At the r2SCAN+rVV10 level, monoclinic BeHF in P21/c, monoclinic shows a layer exfoliation energy of 12.0 meV/Å².

At the r2SCAN+rVV10 level, Bi2Te3-type diindium tritelluride shows a layer exfoliation energy of 21.1 meV/Å², a depth of the highest occupied state below the vacuum level in an isolated layer of 5.63 eV, a net magnetic moment per unit area of a freestanding monolayer of 0 μB per nm², a calculated bandgap difference ΔEg (isolated layer minus bulk crystal) of 0.00 eV and a ΔE_vac across an isolated layer of 0.00 eV.

At the vdW-DF-cx level, 1T-palladium ditelluride shows a layer exfoliation energy of 48.4 meV/Å², a depth of the highest occupied state below the vacuum level in an isolated layer of 4.62 eV, a net magnetic moment per unit area of a freestanding monolayer of 0 μB per nm², a calculated monolayer Eg,dir − Eg of 0.50 eV and a calculated bandgap difference ΔEg (isolated layer minus bulk crystal) of 0.16 eV.

According to rev-vdW-DF2, trigonal Si2O3Br2 in P321, trigonal has a layer exfoliation energy of 6.5 meV/Å².

According to r2SCAN+rVV10, rhombohedral lithium perchlorate in R-3, rhombohedral has a layer exfoliation energy of 9.2 meV/Å².

At the r2SCAN+D4 level, Bi2AlTe2BrCl4 in C2/c shows a layer exfoliation energy of 25.5 meV/Å², a depth of the highest occupied state below the vacuum level in an isolated layer of 7.62 eV, a net magnetic moment per unit area of a freestanding monolayer of 0 μB per nm², a calculated monolayer Eg,dir − Eg of 0.00 eV and a calculated bandgap difference ΔEg (isolated layer minus bulk crystal) of 0.00 eV.

According to r2SCAN+rVV10, monoclinic hafnium tritelluride in P21/m, monoclinic has a layer exfoliation energy of 23.6 meV/Å², a depth of the highest occupied state below the vacuum level in an isolated layer of 5.11 eV, a net magnetic moment per unit area of a freestanding monolayer of 0 μB per nm², a calculated bandgap difference ΔEg (isolated layer minus bulk crystal) of 0.00 eV and a ΔE_vac across an isolated layer of 0.00 eV.

At the optB86b-vdW level, orthorhombic Cd(NH2)I in Pmm2, orthorhombic shows a layer exfoliation energy of 30.0 meV/Å².

At the r2SCAN+rVV10 level, Mg(BF4)2 in P-3m1 shows a layer exfoliation energy of 23.6 meV/Å².

According to r2SCAN+rVV10, monoclinic lead tetroxide in C2/m, monoclinic has a layer exfoliation energy of 40.8 meV/Å².

At the vdW-DF3-opt2 level, W2TeSeS2 in Pmn21 shows a layer exfoliation energy of 26.8 meV/Å².

According to vdW-DF-cx, hexagonal AsS3 in P6, hexagonal has a layer exfoliation energy of 15.8 meV/Å².